Simulation summary

With HSE06, we obtain for In on Ag's site in AgIn3P2Te2 (space group P-4m2) (remark: further charges may be stable) a trap level Et − Ev (2+/+) of 0.69 eV, a trap depth Ec − Et (2+/+) of 0.04 eV, a trap level Et − Ev (+/0) of 0.72 eV and a trap depth Ec − Et (+/0) of 0.00 eV.
With r2SCAN, we obtain for the (110) face of orthorhombic In₂Ba₂O₅ (outermost layer half a plane of In, subsurface BaO, from the bulk band edges) an ionization potential of 3.9 eV.
With r2SCAN, we obtain for the (010) face of magnesium tantalum sulfide (MgTa₂S₄) (space group Imm2, no. 44) (outermost layer half a plane of Mg, subsurface 2 S, from the bulk band edges) a conduction band minimum below the vacuum level of 3.6 eV.
Calculations on the (100) face of strontium aluminum antimonide (Sr₃AlSb₃) (space group Cmce, no. 64) (outermost layer 2 Sr, subsurface 2 Sb) with r2SCAN+rVV10 yield a surface relaxation Δz of the outer Sr atoms (relative to the slab center, outward positive) of -0.14 Å.
Calculations on La on Hf's site next to Si on Hf's site in HfO2 (space group Pca21) with HSE06 yield a magnetic moment (q = 0) of 1 μB and a magnetic moment (q = -1) of 0 μB.
Calculations on the (100) face of silver copper zirconium telluride (AgCuZrTe₃) (space group C2/m, no. 12) (outermost layer Cu, subsurface Te, from the bulk band edges) with r2SCAN+rVV10 yield an ionization potential of 4.8 eV.
Calculations on a Hf-site vacancy in HfSiO₄ (space group I4₁/amd, no. 141) with HSE06 (remark: v_Hf(-4) may not be converged) yield a metastable trap level Et − Ev (3−/4−) of 1.95 eV and a metastable trap depth Ec − Et (3−/4−) of 5.29 eV.
With HSE06, we obtain for a randomly substituted solid solution of Cd₀.₁₃₃Pb₀.₈₆₇S (space group Fm3̄m, no. 225) a computed E_gap of 1.2 eV.
Calculations on a H interstitial defect in luzonite Ga₀.₇₅Al₀.₂₅As (space group P4̄3m, no. 215) (under the most favorable growth conditions for the defect) with r2SCAN with HSE06 band edges yield a defect formation energy E^f for a mid-gap Fermi level of 2.16 eV.
Calculations on the (010) face of SiTe (space group Cmc2₁, no. 36) (outermost layer Te, subsurface Si, from the bulk band edges) with r2SCAN+rVV10 yield a conduction band minimum below the vacuum level of 4.0 eV.
Calculations on a Ba substitutional on K in AgK₂SbS₄ (space group Pnn2, no. 34) (2a site (0, 0, 0), most favorable growth conditions for the defect) with r2SCAN+rVV10 with HSE06 band edges yield an E_f(q = +1, EF = E_VBM) of -0.30 eV.
Calculations on the (112̄0) face of In₄HgP₄S (space group R3m, no. 160) (outermost layer In4HgP4S, subsurface In4HgP4S, from the bulk band edges) with HSE06 yield an ionization potential of 5.7 eV.